Computed values

| formula | system | theory | mean bond distance of the stretching bonds [Å] | interatomic force constant along the bond axis, from the Cartesian Hessian [eV/Å²] | H···O hydrogen-bond length [Å] |
|---|---|---|---|---|---|
| (101) surface of α-cristobalite SiO<sub>2</sub> with 4.9 Q³ silanols/nm² | band of the O-H stretch of weakly hydrogen-bonded OH bonded to Si (the lower in wavenumber of 2 such; one mode per cell) at the reacting site before the step Hf-O-H* + HfCl4 → Hf-O-HfCl3* + HCl (earlier: HfCl4 binds at O-H and loses Cl as HCl, then H2O replaces the grafted group's Cl with OH, releasing HCl (three times)), simulation cell of 1.6 nm² | r2SCAN+rVV10 | 0.969 | 46.8 | 2.29 |